| compound | symmetry | method | result |
|---|---|---|---|
| SrSnSe2 | R-3m | HSE06 | computed band gap 1.59 eV |
| La8Sb3PTe4 | R-3m | r2SCAN+rVV10 | field gradient Vzz (Sb) 1.42 ×10²¹ V/m²; field gradient's asymmetry (Sb) 0.28; quadrupole coupling size (Sb) 18.6 MHz; highest NQR line (Sb) 5.51 MHz; field gradient Vzz (P) 0.41 ×10²¹ V/m²; field gradient's asymmetry (P) 0.00 |
| K6Pd3Br4Cl8 | Amm2 | r2SCAN+rVV10 | electron density of states mass 1.3 m_e; effective density of conduction states at 300 K 3.9e+19 per cm³; distance to the next conduction band 0.27 eV; hole mass 3.8 m_e; hole density of states mass 5.1 m_e; effective density of valence states at 300 K 2.9e+20 per cm³ |
| Hg2P2Se6 | C2/c | r2SCAN+rVV10 | electron mass within layers 0.35 m_e; electron density of states mass 0.54 m_e; effective density of conduction states at 300 K 1e+19 per cm³; distance to the next conduction band 0.17 eV; hole mass 1.2 m_e; hole mass within layers 1.1 m_e |